| Compound | Space group | System | Functional | Remark | Direction-averaged surface stress (tensile positive) [N/m] |
|---|---|---|---|---|---|
| AlB2-type YSi₂(101̄0) slab | - | outermost layer Si, subsurface Y | DFT (r2SCAN) | - | 0.1 |
| AgCd2GaTe4 | I-42m | (001) surface, ending in half a plane of Cd over 2 Te | r2SCAN+rVV10 | - | 0.3 |
| orthorhombic LaRh₅Si₂(100) slab | Immm | outermost layer LaRh₅Si₂, subsurface LaRh₅Si₂ | DFT (r2SCAN) | - | 1.8 |
| triclinic C₂₄H₃₂CuN₄O₆(111) slab | P1̄ | outermost layer H, subsurface half a plane of H, C (out of CH), C (out of CH), H, half a plane of C, C, H, H (out of CH), H (out of CH), C, CO, half a plane of H and C₂H₃ON | r2SCAN+rVV10 | - | 0.1 |
| rock-salt AgCl | Fm-3m | (311) surface, ending in half a plane of Cl over Ag | DFT (r2SCAN) | - | 0.2 |
| tetragonal Fe₂AuAl₃(100) slab | P4/mmm | outermost layer half a plane of Al, subsurface Fe₂Au | DFT (r2SCAN) | - | 2.7 |
| CuGeF6 | P-1 | (010) surface, ending in F over 2 F | DFT (r2SCAN) | - | 0.4 |
| trirutile-type MgTa₂O₆(101) slab | - | outermost layer half a plane of Mg, subsurface O | DFT (r2SCAN) | - | -0.6 |
| MnCrO4 | Cmcm | (112) surface, ending in O over O, O and CrO | r2SCAN+U | - | 0.8 |
| orthorhombic TbAgAs₂(001) slab | Pnma | outermost layer As, subsurface TbAgAs | DFT (r2SCAN) | - | 0.4 |
| Ni2CuSn | Fm-3m | (100) surface, ending in half a plane of Ni over CuSn | DFT (r2SCAN) | - | 0.2 |
| tetragonal Pt₂AuAl(101) slab | P4/mmm | outermost layer half a plane of Au, subsurface Pt | DFT (r2SCAN) | - | 2.0 |
| tetragonal CeRh₂P₂(112) slab | P4/nmm | outermost layer Rh, subsurface P | DFT (r2SCAN) | - | 2.2 |
| ScCu4In | F-43m | (110) surface, ending in half a plane of Cu over ScCu2In | DFT (r2SCAN) | - | 1.4 |
| orthorhombic CsDyCdTe₃(011) slab | Cmcm | outermost layer Cd, subsurface Te | r2SCAN+rVV10 | 4f levels left out | 0.1 |
| monoclinic Ca₂Zn₂Bi₃(101̄) slab | C2/m | outermost layer Zn, subsurface CaBi₂ | r2SCAN+rVV10 | - | 0.5 |
| half-Heusler ThPtSn(110) slab | - | outermost layer ThPtSn, subsurface ThPtSn | DFT (r2SCAN) | - | 1.7 |
| tetragonal BaCdSb₂(101) slab | I4/mmm | outermost layer half a plane of Sb, subsurface Sb and Cd | r2SCAN+rVV10 | - | 0.2 |
| orthorhombic Sr₂Pd₂Ge(100) slab | Fdd2 | outermost layer half a plane of Ge, subsurface SrPd, SrPd, Ge and SrPd | DFT (r2SCAN) | - | 0.8 |
| orthorhombic MoO₃(111) slab | Cmcm | outermost layer half a plane of O, subsurface O and O | DFT (r2SCAN) | - | -0.4 |
| galena (PbS) | Fm-3m | (210) surface, ending in PbS over PbS | r2SCAN+rVV10 | - | 0.1 |
| monoclinic MgHgS₂(010) slab | Cm | outermost layer MgHgS₂, subsurface MgHgS₂ | DFT (r2SCAN) | - | 0.1 |
| rhombohedral Li₂BaMg₂Si₂(101̄1) slab | R3̄m | outermost layer Li, subsurface Si | DFT (r2SCAN) | - | 0.8 |
| L12 YPt₃(111) slab | - | outermost layer YPt₃, subsurface YPt₃ | DFT (r2SCAN) | - | 2.7 |
| Sc6WO12 | R-3 | (0001) surface, ending in 3 O over 3 O and 3 Sc | DFT (r2SCAN) | - | 3.0 |
| triclinic RbC₂N₇O₆(001) slab | P1̄ | outermost layer O, subsurface N | DFT (r2SCAN) | - | 0.1 |
| monoclinic SrCa₆Ag₂(201̄) slab | C2/m | outermost layer Ca, subsurface Ca and Ca | DFT (r2SCAN) | - | 0.3 |
| Rh2MoO6 | P42/mnm | (100) surface, ending in 3 O over Rh2Mo | DFT (r2SCAN) | - | 0.0 |
| tetragonal Er₂Pd₂In(201) slab | P4/mbm | outermost layer Pd, subsurface Er | DFT (r2SCAN) | - | 0.9 |
| tetragonal Fe₂B(100) slab | I4/mcm | outermost layer half a plane of B, subsurface Fe | DFT (r2SCAN) | - | 1.6 |
| Fe3NiAl4 | P4/mmm | (100) surface, ending in half a plane of Al over Fe3Ni | DFT (r2SCAN) | - | 1.3 |
| orthorhombic TiPdSi(100) slab | Pnma | outermost layer Ti, subsurface Pd | DFT (r2SCAN) | - | -1.1 |